r2SCAN shifted to the HSE06 gap run on UV2O8 (space group Pnma) finished: direct absorption onset at α = 1 μm⁻¹ = 3.96 eV, calculated offset of the absorption onset above the band gap = 0.04 eV, direct absorption onset at α = 10 μm⁻¹ = 4.29 eV, linear absorption coefficient (direct transitions, 589 nm) = 0.00 per μm, ideal solar cell efficiency for a 0.5 μm thick absorber with direct absorption only = 0.0 %
r2SCAN shifted to the HSE06 gap run on Li2LaAlO4 (lithium lanthanum aluminum oxide) (space group I-42m) finished: direct absorption onset at α = 1 μm⁻¹ = 6.69 eV, calculated offset of the absorption onset above the band gap = 0.13 eV, direct absorption onset at α = 10 μm⁻¹ = 6.97 eV, linear absorption coefficient (direct transitions, 589 nm) = 0.00 per μm, ideal solar cell efficiency for a 0.5 μm thick absorber with direct absorption only = 0.0 %
r2SCAN+U+rVV10 shifted to the HSE06 gap run on MnGaICl4 (space group C2/m) finished: direct absorption onset at α = 1 μm⁻¹ = 4.08 eV, calculated offset of the absorption onset above the band gap = 0.36 eV, direct absorption onset at α = 10 μm⁻¹ = 4.63 eV, linear absorption coefficient (direct transitions, 589 nm) = 0.00 per μm, ideal solar cell efficiency for a 0.5 μm thick absorber with direct absorption only = 0.0 %
r2SCAN+rVV10 shifted to the HSE06 gap run on Tc2O5F4 (space group P2_1/c) finished: direct absorption onset at α = 1 μm⁻¹ = 3.54 eV, calculated offset of the absorption onset above the band gap = 0.06 eV, direct absorption onset at α = 10 μm⁻¹ = 3.93 eV, linear absorption coefficient (direct transitions, 589 nm) = 0.00 per μm, ideal solar cell efficiency for a 0.5 μm thick absorber with direct absorption only = 0.9 %
r2SCAN+U shifted to the HSE06 gap run on CoCrO4H2 (space group P-3m1) finished: direct absorption onset at α = 1 μm⁻¹ = 3.80 eV, calculated offset of the absorption onset above the band gap = 0.06 eV, direct absorption onset at α = 10 μm⁻¹ = 4.12 eV, linear absorption coefficient (direct transitions, 589 nm) = 0.00 per μm, ideal solar cell efficiency for a 0.5 μm thick absorber with direct absorption only = 0.3 %
r2SCAN+rVV10 shifted to the HSE06 gap run on C15H14Cl2N2O2 (space group P-1) finished: direct absorption onset at α = 1 μm⁻¹ = 4.38 eV, calculated offset of the absorption onset above the band gap = 0.17 eV, direct absorption onset at α = 10 μm⁻¹ = 4.53 eV, linear absorption coefficient (direct transitions, 589 nm) = 0.00 per μm, ideal solar cell efficiency for a 0.5 μm thick absorber with direct absorption only = 0.0 %
r2SCAN shifted to the HSE06 gap run on MgScO(BO3) (space group Pnma) finished: direct absorption onset at α = 1 μm⁻¹ = 6.55 eV, calculated offset of the absorption onset above the band gap = 0.13 eV, direct absorption onset at α = 10 μm⁻¹ = 6.77 eV, linear absorption coefficient (direct transitions, 589 nm) = 0.00 per μm, ideal solar cell efficiency for a 0.5 μm thick absorber with direct absorption only = 0.0 %
r2SCAN shifted to the HSE06 gap run on SrAl2(SeO3)4 (space group P-1) finished: direct absorption onset at α = 1 μm⁻¹ = 5.75 eV, calculated offset of the absorption onset above the band gap = 0.09 eV, direct absorption onset at α = 10 μm⁻¹ = 5.90 eV, linear absorption coefficient (direct transitions, 589 nm) = 0.00 per μm, ideal solar cell efficiency for a 0.5 μm thick absorber with direct absorption only = 0.0 %
r2SCAN+rVV10 shifted to the HSE06 gap run on CsLi2SeBr (space group I4mm) finished: direct absorption onset at α = 1 μm⁻¹ = 4.30 eV, calculated offset of the absorption onset above the band gap = 0.08 eV, direct absorption onset at α = 10 μm⁻¹ = 4.92 eV, linear absorption coefficient (direct transitions, 589 nm) = 0.00 per μm, ideal solar cell efficiency for a 0.5 μm thick absorber with direct absorption only = 0.0 %
r2SCAN shifted to the HSE06 gap run on Tb2Si2O7 (space group P-1) (remark: 4f levels left out) finished: direct absorption onset at α = 1 μm⁻¹ = 6.93 eV, calculated offset of the absorption onset above the band gap = 0.47 eV, direct absorption onset at α = 10 μm⁻¹ = 7.64 eV, linear absorption coefficient (direct transitions, 589 nm) = 0.00 per μm, ideal solar cell efficiency for a 0.5 μm thick absorber with direct absorption only = 0.0 %
r2SCAN shifted to the HSE06 gap run on Cs2TlGa3F12 (cesium thallium gallium fluoride) (space group R-3m) finished: direct absorption onset at α = 1 μm⁻¹ = 6.24 eV, calculated offset of the absorption onset above the band gap = 0.08 eV, direct absorption onset at α = 10 μm⁻¹ = 6.40 eV, linear absorption coefficient (direct transitions, 589 nm) = 0.00 per μm, ideal solar cell efficiency for a 0.5 μm thick absorber with direct absorption only = 0.0 %
r2SCAN+U shifted to the HSE06 gap run on Sm2Co(SO4)2(TeO3)2 (space group P-1) (remark: 4f levels left out) finished: direct absorption onset at α = 1 μm⁻¹ = 5.13 eV, calculated offset of the absorption onset above the band gap = 0.45 eV, direct absorption onset at α = 10 μm⁻¹ = 5.97 eV, linear absorption coefficient (direct transitions, 589 nm) = 0.00 per μm, ideal solar cell efficiency for a 0.5 μm thick absorber with direct absorption only = 0.0 %